Calculations on BF5V [C2/c] with r²SCAN+U shifted to the HSE06 gap yield an index of refraction for 589 nm light polarized perpendicular to the bc-plane of 1.38, a refractive index n along [010] at λ = 589 nm of 1.39 and a c-axis refractive index at 589 nm of 1.42.
Calculations on HfIrZn11 [C2/m] with r2SCAN yield a cell volume per atom of 14.6 Å³ per atom.